Computed values

crystal  symmetry  system  functional  remark  result
HfZr2Ti2N5  R3m  -0.75% biaxial strain in the (0001) plane  MACE-MPA-0 (machine-learned potential)  -  volume 11.0 Å³ per atom
S1 Sb2 Se1 Te1  R3m  biaxially strained by -2.25% in the (0001) plane  PET-MAD-S 1.6+D3(BJ) (machine-learned potential)  without LO-TO splitting  highest zone-center phonon frequency 216 cm⁻¹
O1 Rb1 Se1 Ti1  Pmm2  -  MACE-MPA-0 (machine-learned potential)  -  formation energy -1.63 eV per atom
Co4 Mn1 P4 W3  Pm  biaxially strained by -1.6% in the (010) plane  DFT (PBEsol)  -  longest distance from Mn to its first shell of neighbours 2.549 Å